First-principles data

- hexagonal SiC (4H, P6₃mc) with 3.0×10²¹ Mn atoms/cm³ occupying 6.25% of the C positions, periodic array of neutral dopants, hexagonal site beside 4 Si, at the undoped r2SCAN lattice, site symmetry m, no SOC: r²SCAN (remark: not checked against measurements; another form is close in energy, and other methods may prefer it) computed mean energy of the minority-spin Mn d level in the gap (above the valence band edge) 1.03 eV, computed bottom of the minority-spin Mn d level in the gap (above the valence band edge) -0.29 eV, computed top of the minority-spin Mn d level in the gap (above the valence band edge) 1.94 eV, filling of the minority-spin Mn d level in the gap 100 %, share on Mn of the minority-spin Mn d level in the gap 63 %